DFT results

Task: estimate the r2SCAN result for α-VIr in Cmmm (-1.5% uniaxial strain along [100]).
Answer: distance from iridium to the furthest atom in its first coordination sphere 2.950 Å and mean transverse strain ε_trans 0.507 %

Task: estimate the r2SCAN result for VMnIrNi in Pmmm (-1% uniaxial strain along [100]) (remark: doubtful).
Answer: distance from iridium to the furthest atom in its first coordination sphere 2.648 Å and mean transverse strain ε_trans 0.372 %

Task: estimate the r2SCAN result for B19 IrW.
Answer: distance from iridium to the furthest atom in its first coordination sphere 2.810 Å

Task: estimate the r2SCAN result for Ir5Ta3 in #38 (under 3 GPa pressure).
Answer: distance from iridium to the furthest atom in its first coordination sphere 2.875 Å and change in cell volume -0.973 %

Q: What does r2SCAN give for IrTi in #65?
A: The distance from iridium to the furthest atom in its first coordination sphere is 3.078 Å.

Q: What does r2SCAN give for Ir5Mo in #65 (under 12 GPa pressure)?
A: The distance from iridium to the furthest atom in its first coordination sphere is 2.787 Å and the change in cell volume is -3.045 %.

Task: estimate the r2SCAN result for Y2IrSi in Amm2 (+1% uniaxial strain along [001]).
Answer: distance from iridium to the furthest atom in its first coordination sphere 2.465 Å and mean transverse strain ε_trans -0.347 %

Task: estimate the r2SCAN result for Al6Ir2CoTi3 in #65 (under 5 GPa pressure).
Answer: distance from iridium to the furthest atom in its first coordination sphere 2.882 Å and change in cell volume -2.966 %